Computed values

compound & space group & case & theory & remark & result \\
\hline
Ge(100)-(2×1) with the dangling bond of each dimer atom saturated by H & - & band of the symmetric N-C stretch of CH3 bonded to N (mixed with the rock of CH3 bonded to N; one mode per cell) at the reacting site after the step Ge-H* + SiMe3(NMe2) → Ge-NMe2* + SiHMe3, 1.3 nm² cell & r2SCAN+rVV10 & the product may have lower forms & harmonic wavenumber 951 cm-1; harmonic wavenumber with D in place of H 825 cm-1 \\
bare NiAl(110) & - & surface Al atom (bonded to 6 Ni and 4 Al; level with the surface's top heavy atom; one of 8 alike) & PBEsol ΔSCF on r2SCAN+rVV10 geometries & its lab check passed, but had no case like this & core-level Al 2p3/2 binding-energy shift (relative to the substrate's own line) -0.10 eV \\
bare Ru(0001) & - & HfCl4 adsorbed on a full inhibitor layer of N,N-dimethylaniline (bound by PhNMe2 → C8H10N* + ½ H2; 1.9 per nm²), less one molecule per cell,, 1.57 nm² cell & rev-vdW-DF2//r2SCAN+rVV10 & not checked against measurements & molecular adsorption energy (negative if bound) -2.79 eV \\
a single Ru adatom on Ta(110) under 3% of biaxial compression & - & - & RPBE & not checked against measurements & hopping diffusion barrier in the easiest direction 0.615 eV \\
HfO2/GaAs(110) & - & model's only As atom bonded to three Ga in the GaAs in a stack & PBEsol on HSE06 geometries & atoms' shifts narrowly missed their lab check; one small model of the interface & initial-state As 3d binding-energy shift (relative to the mean line inside the GaAs) -0.21 eV \\
SiH2Br2 on Si-terminated tetragonal MoSi2(112) & - & - & detailed balance with unit sticking on optB88-vdW//rev-vdW-DF2 & the same calculation in rev-vdW-DF2 missed its lab check on binding energies & log10 of the desorption rate constant in s⁻¹ (200 °C) 11.1; log10 of the desorption rate constant in s⁻¹ (300 °C) 11.9; log10 of the desorption rate constant in s⁻¹ (400 °C) 12.5 \\
an isolated pair of neutral Na and Lu atoms & - & lowest electronic state found, classical scattering by the repulsive part of the potential, by centre-of-mass energy & scalar-relativistic CCSD(T) & not checked against measurements & momentum-transfer cross section (at 100 eV) 3.57 Å²; momentum-transfer cross section (at 300 eV) 2.04 Å²; momentum-transfer cross section (at 1000 eV) 1.06 Å²; momentum-transfer cross section (at 3000 eV) 0.530 Å² \\
LiYCu2P2 & P-3m1 & r2SCAN structure & PBEsol + Boltzmann transport with a constant mean free path & the same calculation in r2SCAN missed its lab check & ordinary weak-field Hall coefficient at 295 K (negative if electron-like) (field along a) -19.5 ×10⁻¹⁰ m³/C; ordinary weak-field Hall coefficient at 295 K (negative if electron-like) (field along c) 12.8 ×10⁻¹⁰ m³/C; ordinary weak-field Hall coefficient at 295 K (negative if electron-like) (averaged over directions) -8.75 ×10⁻¹⁰ m³/C \\
zinc blende InP & - & interstitial O, neutral, 1e20 defects/cm³ & HSE06 (partly with r2SCAN force constants) + T-matrix and Boltzmann transport & the same calculation in r2SCAN missed its lab check; rough, as an atom is too loosely held to be harmonic & mean phonon-defect scattering rate (0.5 THz) 0.043 ns⁻¹; mean phonon-defect scattering rate (1 THz) 74 ns⁻¹; mean phonon-defect scattering rate (1.5 THz) 26 ns⁻¹; mean phonon-defect scattering rate (2 THz) 47 ns⁻¹; mean phonon-defect scattering rate (3 THz) 40 ns⁻¹ \\
reaction 3 Rh(CH2CHCH2)3(g) + 4/3 Si3H8(g) → Rh3Si4(s) + 9 CH3CHCH2(g) + 5/6 H2(g) & - & - & ωB97M(2) with measured sublimation enthalpies and rev-vdW-DF2's formation energy of the solid & the same calculation in ωB97M-V missed its lab check & reaction enthalpy at 298 K -11.32 eV \\
amorphous multicomponent oxide with In, Ga and Zn cations in a mole ratio of 2:1:1 & - & H atom (neighbours Zn at 1.80 Å (which has 4 O), Zn at 1.90 Å (4 O), In at 2.02 Å (5 O); nearest O at 2.21 and 2.33 Å) with the most spin in its sphere at interstitial H (charge 0; as H on metal; nearest metals Zn at 1.8 Å, Zn at 1.9 Å, In at 2.0 Å, Zn at 2.4 Å and Ga at 3.2 Å) & HSE06 on r2SCAN geometries & a learned potential made the glass; this form is never the stable one in HSE06 & isotropic ¹H hyperfine coupling 877 MHz; principal ¹H hyperfine value (smallest in size) 874 MHz; principal ¹H hyperfine value (middle in size) 875 MHz; principal ¹H hyperfine value (largest in size) 881 MHz \\
amorphous multicomponent oxide with In, Ga and Zn cations in a mole ratio of 2:3:1 & - & O atom (bonded to 1 In and 2 Ga; 2.92 Å from the defect) at an O vacancy (charge 0; the missing O was bonded to 1 In and 2 Ga; nearest metals Ga at 1.5 Å, Ga at 1.5 Å, In at 2.3 Å, Ga at 2.7 Å and Ga at 3.5 Å) & r²SCAN & such values missed their lab check; a learned potential made the glass & quadrupole coupling C_Q of ¹⁷O 5.57 MHz; field-gradient asymmetry η 0.27 \\
the gas-phase reaction Hf(NiPr2)4 → HfH(NiPr2)3 + iPrN=CMe2 & - & - & PBE0-D3(BJ) & not checked against measurements & reaction enthalpy at 298 K 134.8 kJ/mol; reaction entropy at 298 K and 1 bar 237 J/(mol K) \\
H-passivated Si(110) with a single H bonded to every outermost Si atom & - & reaction Si-H* + SiH3Cl → Si-SiH2Cl* + H2, 1.25 nm² cell & optB88-vdW//r2SCAN+rVV10 & not checked against measurements & reaction energy (from the separated reactants to the adsorbed products) -0.27 eV; reaction energy (from the separated reactants to the separated products) -0.21 eV; desorption energy of the gaseous product 0.06 eV \\
a free-standing (001) film of 6 cation layers cut from non-polar orthorhombic (Pbcn) ZrO2 & - & indexed on a 5.0 × 5.6 × 5.2 Å cell, with 2 H2O taken up on each face per 28 Å² cell & HSE06 on r2SCAN+rVV10 geometries & this method missed its lab check; the Pbcn crystal isn't quite a minimum; it may have no barrier to the lower form; sensitive to the arrangement of H; only metastable; the k-mesh can miss a band edge & ionisation energy (from the bulk band edge, mean of both faces) 7.65 eV \\
low-density amorphous InGaZnO4 (5.24 g/cm³) & - & Ga atom (bonded to 4 O; 3.69 Å from the defect) at interstitial H (charge -1; as H on metal; nearest metals Ga at 1.6 Å, Zn at 1.7 Å, In at 3.3 Å, Ga at 3.4 Å and In at 3.4 Å) & LAK on r2SCAN geometries & such values missed their lab check; a learned potential made the glass; usually not the lowest form at this charge & quadrupole coupling C_Q of ⁷¹Ga -15.5 MHz \\
gas-phase dissociative ionization e⁻ + EtCOMe → CH3CH2CO + CH3⁺ + 2 e⁻ & - & parent molecule: 2-butanone & r2SCAN-D4//ωB97X-D3(BJ) & - & thermochemical threshold energy at 0 K 13.45 eV \\
bare W(100) surface & - & one impact of a neutral 8 eV He atom, incident along the normal, on a line that passes 0.70 Å from W at the top and 1.64 Å from W 1.5 Å below the top, slab at 0 K, depths below the host's highest atom, negative above it & r2SCAN molecular dynamics & one trajectory, not a mean & distance from the projectile to its nearest atom (at 19.8 fs) 2.03 Å; distance from the projectile to its nearest atom (at 23.5 fs) 2.19 Å; distance from the projectile to its nearest atom (at 30.5 fs) 2.28 Å; distance from the projectile to its nearest atom (at 37.4 fs) 3.03 Å; distance from the projectile to its nearest atom (at 40.8 fs) 3.33 Å; distance from the projectile to its nearest atom (at 47.6 fs) 3.75 Å \\
oxygen-substituted layered hexagonal Al0.83Sc0.17N, held flat, with O on 12.5% of anion sites and charge-compensating vacancies on 4.17% of cation sites & - & stress-free, one quasi-random Al38Sc8N42O6 cell & HSE06 on r2SCAN+rVV10 geometries & this method missed its lab check & calculated band gap (counting any defect levels) 3.9 eV \\
polar orthorhombic (Pca21) ZrO2 with Ca on 3.12% of the cation sites and compensating vacancies on 1.56% of the O sites & - & (111) film at +1% biaxial strain, one quasi-random Zr31CaO63 cell & r2SCAN+rVV10 & - & mean Bader charge of Ca 1.58 e; mean Bader charge of Zr 2.69 e; mean Bader charge of O -1.35 e \\
amorphous In-Zn oxide (In:Zn = 1:1) & - & In atom (with a share of the trapped electrons; neighbours O at 2.18, 2.26, 2.26, 2.34 and 2.43 Å; nearest metal In at 2.80 Å; 2.59 Å from the defect) at interstitial H (charge -1; as a hydroxyl; nearest metals In at 2.6 Å, In at 2.6 Å, Zn at 2.7 Å, In at 2.7 Å and Zn at 2.7 Å) & r²SCAN & a learned potential made the glass; the structure isn't a minimum in HSE06; it may ionize in a larger cell; metals trap two of the electrons, and in HSE06 such forms are almost never as stable as charge +1; includes a lasting rearrangement of the glass & gain of s electrons in the atom's sphere (relative to the same atom without the defect) 0.07 \\
gas-phase electron-impact dissociative ionization e + NCl3 → NCl2⁺ + Cl + 2e & - & - & r2SCAN-D4//ωB97X-D3(BJ) & not checked against measurements & thermochemical threshold energy at 0 K 11.35 eV \\
baddeleyite-type HfO2 & - & interstitial Ag, net spin 0 μB at charge +3 and 1 μB at charge +2 & HISS & such values missed their lab check & emission width at 0 K (electron capture at charge +3) 0.65 eV \\
4H-SiC & P6_3mc & C self-interstitial adjacent to P incorporated on the Si sublattice, 4H polytype, charge +1, spin 1, on the hexagonal site of Si, about Cs symmetry, nucleus: Si with 4 C at 1.79 to 1.88 Å, 1.79 Å from the atom with the most spin, mean of 2 alike & DD-PBE0 on HSE06 geometries & - & net spin on the atom (in its Voronoi cell) 0.050 electrons \\